We ran HSE on Cd2Mg3S3Se2 (Imm2) and found that its average volume per atom is 25.1 Å3/atom.